Simulation summary

| compound | symmetry | system | functional | remark | magnetic moment [Bohr magnetons per atom] |
|---|---|---|---|---|---|
| Cr2O3 (010) | Immm | 5.8 Å film | PBEsol+U | not the ground state | 1.20 |